We ran r2SCAN+rVV10 on La4SnTe3 (I4/mmm) and found that its degree of elongation of the equilibrium particle shape is 1.02, its equilibrium crystal shape (ECS) flatness is 1, its mean surface energy of the equilibrium morphology is 0.65 J/m2, its E_form (5 nm NP) is -1.469 eV per atom and its ECS sphericity is 0.82.

When wurtzite CdTe is calculated with r2SCAN+rVV10, the ionisation energy of a hydrogen-like donor is 13.1 meV, the hydrogenic donor radius is 54.3 Å and the static permittivity εs in the screened Coulomb potential of a point charge is 10.1.